{"compound": "BaSr3Cu4O6", "space_group": "P1", "method": "HSE06", "energy of formation [eV per atom]": -1.8}
{"compound": "Ca4Ag2ZnGa(11-20) surface", "space_group": "R-3m", "system": "slab thickness = 10.3 Å", "method": "HSE06", "computed band gap [eV]": 0.0}
{"compound": "In3Ga3As5Sb", "space_group": "Pmm2", "system": "bismuth incorporated on the antimony sublattice (Bi_Sb), substituted fraction x = 1/4", "method": "r2SCAN+SOC", "remark": "doubtful: it includes the strain energy of another functional's geometry", "substitution energy [eV]": 0.6}
{"compound": "MgHf5N6(010) surface", "space_group": "C2/m", "system": "slab thickness = 9.5 Å", "method": "vdW-DF2", "remark": "doubtful: it includes the strain energy of another functional's geometry", "surface energy [J/m²]": 2.6}
{"compound": "Sn2GeSi11", "space_group": "Cm", "system": "neutral Si vacancy (site 11 of 11), 42-atom cell", "method": "r2SCAN", "remark": "doubtful: the moment doesn't fit the electron count, so bands are partly filled on this k-mesh", "computed gap between filled and empty levels [eV]": 0.000}
{"compound": "perovskite-type ScRh3B", "system": "neutral rhodium interstitial (Rh_i), 35-atom supercell", "method": "HISS", "density of states within about 0.4 eV of the Fermi level [states/eV per atom]": 0.372}
{"compound": "CsCl-type PdCu", "system": "cobalt incorporated on the palladium sublattice (Co_Pd), substituted fraction x = 1/16", "method": "r2SCAN", "density of states within about 0.4 eV of the Fermi level [states/eV per atom]": 0.774, "spin polarisation near the Fermi level [%]": -10.25, "net spin moment of the cell [μB]": 2.352, "largest spin moment on one atom [μB]": 2.059}
{"compound": "BaSrPt2Ga2", "space_group": "P-3m1", "method": "PBEsol", "energy of formation [eV per atom]": -0.8}
{"compound": "Cd5Zn5S8Se2", "space_group": "Cm", "system": "neutral zinc monovacancy (V_Zn) (site 4 of 5), 40-atom supercell", "method": "DSH", "remark": "doubtful: the moment doesn't fit the electron count, so bands are partly filled on this k-mesh", "computed widest gap near the Fermi level [eV]": 1.852, "computed gap between filled and empty levels [eV]": 0.000, "net spin moment of the cell [μB]": 0.992, "largest spin moment on one atom [μB]": 0.321}
{"compound": "WMo2O6(100) surface", "space_group": "P42/mnm", "system": "slab thickness = 4.9 Å", "method": "HSE03", "remark": "doubtful: it includes the strain energy of another functional's geometry", "surface energy [J/m²]": 1.5}
{"compound": "LiF2H", "space_group": "P63/mmc", "system": "neutral hydrogen interstitial (H_i), 32-atom supercell, referenced to the pure elements", "method": "mBEEF", "defect formation energy [eV]": 3.2}
{"compound": "ZrSnS3Se", "space_group": "C2/m", "system": "antimony incorporated on the tin sublattice (Sb_Sn) (next to 4 S and 2 Se), substituted fraction x = 1/4", "method": "PBEsol", "substitution energy [eV]": 0.4}
{"compound": "SrCdH4F8", "space_group": "F222", "method": "r2SCAN", "volume [Å³ per atom]": 11}
{"compound": "WN2", "space_group": "Fm-3m", "method": "TM", "density of states within about 0.4 eV of the Fermi level [states/eV per atom]": 0.684}
{"compound": "TaCo8", "space_group": "I4/mmm", "method": "PET-OMat-S (machine-learned potential)", "energy of formation [eV per atom]": 0.0}
{"compound": "NaBeSb", "space_group": "P63/mmc", "method": "r2SCAN+D4", "remark": "doubtful: it includes the strain energy of another functional's geometry", "energy of formation [eV per atom]": -0.3}
{"compound": "YCo3Cu2", "space_group": "P6/mmm", "method": "HSE06", "density of states within about 0.4 eV of the Fermi level [states/eV per atom]": 0.295, "spin polarisation near the Fermi level [%]": 3.21, "largest spin moment on one atom [μB]": 1.834}
{"compound": "Mg3ZnCd2Se3Te3", "space_group": "Cm", "method": "PET-MAD-S 1.6 (machine-learned potential)", "shear modulus (Hill average) [GPa]": 16.57, "Young's modulus (Hill average) [GPa]": 44.19, "highest zone-centre vibration of the computed cell [cm⁻¹]": 262.2, "energy of mixing from MgCdSeTe and MgZnSeTe in the R3m structure [meV/atom]": -1.522, "Poisson's ratio (Hill average)": 0.334, "longitudinal speed of sound in a polycrystal [km/s]": 3.804}
{"compound": "SnGe13", "space_group": "P1", "system": "neutral germanium monovacancy (V_Ge) (site 2 of 13), Sn-rich limit, 28-atom supercell", "method": "HSE06", "remark": "doubtful: it includes the strain energy of another functional's geometry", "defect formation energy [eV]": 3.0}
{"compound": "HfZrRuCo", "space_group": "F-43m", "method": "PBEsol", "elastic constant C12 [GPa]": 133.3, "elastic constant C44 [GPa]": 64.66, "largest spin moment on one atom [μB]": 0.842, "Poisson's ratio (Hill average)": 0.335, "longitudinal speed of sound in a polycrystal [km/s]": 4.929, "transverse speed of sound in a polycrystal [km/s]": 2.456}
{"compound": "Mg2Y3In", "space_group": "P4/mmm", "system": "(110) surface, 8.0 Å film", "method": "r2SCAN", "surface energy [J/m²]": 1.0}
{"compound": "Rh2NiAl3", "space_group": "P4/mmm", "system": "(101) surface, 11.2 Å film", "method": "HISS", "computed band gap [eV]": 0.0}
{"compound": "MnRh5Cu2(100) surface", "space_group": "I4/mmm", "system": "slab thickness = 7.5 Å", "method": "r2SCAN", "surface energy [J/m²]": 2.3}
{"compound": "CoAu2In2", "space_group": "P3m1", "system": "copper incorporated on the gold sublattice (Cu_Au) (11-fold site), substituted fraction x = 1/12", "method": "PET-OMat-S (machine-learned potential)", "substitution energy [eV]": 0.3}